First-principles data

Crystal, Symmetry, System, Method, Remark, Result, experiment
rhombohedral Si3Ge2, "R-3m, #166", -, optB88-vdW, -, mean density of states in a window of roughly ±0.2 eV centred on EF 0.435 states/eV per atom, -
monoclinic Mn2AlSb, "P2_1, #4", -, DFT-LDA, -, mean density of states in a window of roughly ±0.2 eV centred on EF 0.588 states/eV per atom; spin polarisation near the Fermi level -28.31 %; largest single-site spin moment (m_max) 2.595 Bohr magnetons, -
hexagonal Li6NBi, "P-6m2, #187", constrained to the Li6NSb lattice, RPBE, -, mean density of states in a window of roughly ±0.2 eV centred on EF 0.041 states/eV per atom, -
hexagonal zirconium monotelluride, "P-6m2, #187", -, DFT (PBEsol), doubtful, mean density of states in a window of roughly ±0.2 eV centred on EF 0.130 states/eV per atom, -
orthorhombic Mn3FePd3Ni, "Imm2, #44", +1.5% [100] uniaxial strain, DFT (PBE), not the ground state, mean density of states in a window of roughly ±0.2 eV centred on EF 0.774 states/eV per atom; spin polarisation near the Fermi level -64.96 %; largest single-site spin moment (m_max) 3.751 Bohr magnetons, -
monoclinic AgCu2Sn, "Pm, #6", -1.6% [010] uniaxial strain, DFT-LDA, -, mean density of states in a window of roughly ±0.2 eV centred on EF 0.245 states/eV per atom; strain energy per atom 1.003 meV/atom; tension-positive uniaxial stress -1.534 GPa, -
hexagonal manganese ditelluride, "P6_3/mmc, #194", -, LDA (VWN), -, mean density of states in a window of roughly ±0.2 eV centred on EF 0.883 states/eV per atom; spin polarisation near the Fermi level -35.47 %; largest single-site spin moment (m_max) 2.682 Bohr magnetons, "MnTe2 (pyrite, Pa-3): ordered moment 5 μB (for Mn)"
trigonal Hg2AgF3, "P-3m1, #164", -, r2SCAN meta-GGA, -, mean density of states in a window of roughly ±0.2 eV centred on EF 0.229 states/eV per atom, -